First-principles data

| compound | space group | system | theory | remark | relaxed work of separation W<sub>sep</sub> in the 1×1 surface cell (both surfaces combined) [J/m2] | unrelaxed work of separation (both surfaces combined) [J/m2] | σ<sub>max</sub> of the rigid traction–separation curve (estimated at the r²SCAN peak position) [GPa] |
|---|---|---|---|---|---|---|---|
| Zr (zirconium) | P6<sub>3</sub>/mmc, #194 | mode I cleavage on (0001), interlayer spacing 2.58 Å at the cleavage plane | r2SCAN+rVV10 on r2SCAN geometries | not checked against measurements; r2SCAN probably overstates the clean faces' magnetism | 3.79 | 3.90 | 19.2 |
| FeAl (iron monoaluminide) | Pm-3m, #221 | mode I cleavage on (111), split across an interplanar gap of 0.82 Å, exposing iron on one face and aluminum on the opposite face | PBEsol on rescaled r2SCAN geometries | not checked against measurements | 6.61 | 6.85 | 38.1 |